r2SCAN+rVV10 gives monoclinic MnSb2S4 in C2/m an elastic shear modulus of 12 GPa and a Young's modulus of 31 GPa. r2SCAN+rVV10 gives CuSn2Sb3 in Cc an elastic shear modulus of 24 GPa and a Young's modulus of 62 GPa. DFT (PBEsol) predicts that Ca3Ga2Pd2 in No. 57 has an elastic shear modulus of 27 GPa and a Young's modulus of 70 GPa. r2SCAN meta-GGA gives CaPtSr3 in No. 8 an elastic shear modulus of 10 GPa and a Young's modulus of 25 GPa. r2SCAN meta-GGA predicts that BaN2Si in No. 64 has an elastic shear modulus of 41 GPa and a Young's modulus of 108 GPa. r2SCAN+rVV10 predicts that AsPtSr in No. 194 has an elastic shear modulus of 36 GPa and a Young's modulus of 94 GPa. r2SCAN meta-GGA predicts that IrO9V3 in No. 15 has an elastic shear modulus of 28 GPa and a Young's modulus of 70 GPa. r2SCAN meta-GGA predicts that Ac2MnO5 in No. 62 has an elastic shear modulus of 72 GPa and a Young's modulus of 182 GPa. r2SCAN+U predicts that O6Pt3Zn in No. 65 has an elastic shear modulus of 68 GPa and a Young's modulus of 186 GPa. r2SCAN+rVV10 predicts that GaSb3SnZn in No. 20 has an elastic shear modulus of 29 GPa and a Young's modulus of 74 GPa. r2SCAN meta-GGA predicts that FeN in No. 216 has an elastic shear modulus of 61 GPa and a Young's modulus of 163 GPa. r2SCAN+rVV10 gives BiCaO3 in No. 14 an elastic shear modulus of 56 GPa and a Young's modulus of 147 GPa. r2SCAN+U predicts that Na4O3Zn in No. 9 has an elastic shear modulus of 21 GPa and a Young's modulus of 55 GPa. r2SCAN+rVV10 gives AuSi in No. 63 an elastic shear modulus of 30 GPa and a Young's modulus of 77 GPa. r2SCAN meta-GGA predicts that thiogallate-type Al2CdSe4 has an elastic shear modulus of 21 GPa and a Young's modulus of 53 GPa. r2SCAN+U gives AgCr2O8Y in No. 119 an elastic shear modulus of 29 GPa and a Young's modulus of 79 GPa. r2SCAN meta-GGA gives Ru3ZnSi2 in P4/mmm an elastic shear modulus of 109 GPa and a Young's modulus of 285 GPa. r2SCAN meta-GGA predicts that AuO2Sc in No. 194 has an elastic shear modulus of 44 GPa and a Young's modulus of 121 GPa. r2SCAN meta-GGA predicts that Fe2Ga3Mn4 in No. 139 has an elastic shear modulus of 44 GPa and a Young's modulus of 115 GPa. r2SCAN meta-GGA predicts that Cr6Re7 in R-3m has an elastic shear modulus of 130 GPa and a Young's modulus of 346 GPa. r2SCAN+rVV10 gives Cs2Ga6Ge3Te14 in No. 164 an elastic shear modulus of 13 GPa and a Young's modulus of 34 GPa. r2SCAN meta-GGA gives GeO2 in No. 217 an elastic shear modulus of 16 GPa and a Young's modulus of 39 GPa. In the lab, GeO2 (amorphous, glass) shows a Young's modulus of 43.3 GPa. In the lab, GeO2 (rutile, P42/mnm) shows a shear modulus of 150.9 GPa (293 K, Hill average of single-crystal elastic constants, ultrasonic pulse). r2SCAN meta-GGA predicts that AlGaO3 in No. 33 has an elastic shear modulus of 91 GPa and a Young's modulus of 240 GPa. r2SCAN meta-GGA gives Ag7Au2 in No. 162 an elastic shear modulus of 29 GPa and a Young's modulus of 81 GPa. r2SCAN+D4 predicts that S3Sb4 in No. 166 has an elastic shear modulus of 19 GPa and a Young's modulus of 47 GPa. r2SCAN+rVV10 gives Y3NiGe2 in Pnma an elastic shear modulus of 50 GPa and a Young's modulus of 126 GPa. r2SCAN meta-GGA gives Cr23C6-type B6Co23 an elastic shear modulus of 82 GPa and a Young's modulus of 221 GPa. r2SCAN+rVV10 predicts that CdCu2PbSeTe3 in No. 8 has an elastic shear modulus of 16 GPa and a Young's modulus of 44 GPa. r2SCAN meta-GGA predicts that CMn6NSn2 in No. 123 has an elastic shear modulus of 61 GPa and a Young's modulus of 152 GPa. r2SCAN meta-GGA predicts that AlSe3Y in No. 14 has an elastic shear modulus of 20 GPa and a Young's modulus of 52 GPa. r2SCAN meta-GGA predicts that Mg2SnZr in No. 123 has an elastic shear modulus of 53 GPa and a Young's modulus of 128 GPa. r2SCAN meta-GGA predicts that PtY4Zn in No. 216 has an elastic shear modulus of 28 GPa and a Young's modulus of 72 GPa.